Computed values

Within r2SCAN shifted to the HSE06 gap, GdBiO4 (#14) is found to have a refractive index at long wavelengths of 2.26, an electronic permittivity of 5.12, a refractive index at 589 nm of 2.44, a birefringence at long wavelengths of 0.088, a birefringence at 589 nm of 0.119 and an onset of direct absorption at 1 per μm of 2.39 eV.
Within r2SCAN, La2MoO6 (#14) is found to have a mean Bader charge (La) of 2.21 e, a mean Bader charge (Mo) of 2.83 e and a mean Bader charge (O) of -1.21 e.
K3PbCd2F9 (#164) was studied in r2SCAN, where its electron density of states mass equals 0.52 m_e, its effective density of conduction states at 300 K equals 9.5e+18 per cm³, its distance to the next conduction band equals 1.44 eV, its hole mass equals 1.3 m_e, its hole density of states mass equals 2.0 m_e and its effective density of valence states at 300 K equals 7.2e+19 per cm³.
Within r2SCAN, Mo12NiSi3 (Pmmm) is found to have an interband ε2 (0.5 eV) of 130, an interband ε2 (0.75 eV) of 72, an interband ε2 (1 eV) of 53, an interband ε2 (1.25 eV) of 43, an interband ε2 (1.5 eV) of 40 and an interband ε2 (2 eV) of 35.